Calculations on Pt(100) [Fm-3m] grown on PtGe2(101) [Pnnm] with r2SCAN+rVV10 (remark: the work of separation and contact potential missed their lab checks) yield a contact potential difference of 1.25 eV.

Calculations on LaNi2PtB (space group #74) with r²SCAN yield an EFG asymmetry parameter η at the La site of 0.06.

Calculations on Sn3W(PO4)6 (space group #146) (temperature: 300 K) with r²SCAN yield a κ_L,a of 1.5 W/m-K, a lattice thermal conductivity κ_l in the b direction of 1.5 W/m-K and a κ_lat (c axis) of 1.2 W/m-K.

With r2SCAN with HSE06 band edges, we obtain for Sb on Ge's site in Hf3GeO8 (space group P-43m) (in the growth that favours it most) a midgap formation energy of 0.95 eV.